Ni4Sc2YSi4 in Immm, No. 71 by r²SCAN => mean Y Bader volume 14.4 Å³, mean Sc Bader volume 10.1 Å³, mean Ni Bader volume 14.1 Å³, mean Si Bader volume 17.4 Å³
BiAg2Ca8 in C2/m, No. 12 by r²SCAN => mean Ca Bader volume 21.9 Å³, mean Ag Bader volume 62.9 Å³, mean Bi Bader volume 70.5 Å³
VNi2S3 in P21/m, No. 11 by r2SCAN+rVV10 => mean Ni Bader volume 11.0 Å³, mean V Bader volume 9.0 Å³, mean S Bader volume 21.8 Å³
Nb3Al3C in Fd-3m by r²SCAN => mean Nb Bader volume 15.4 Å³, mean Al Bader volume 15.0 Å³, mean C Bader volume 11.5 Å³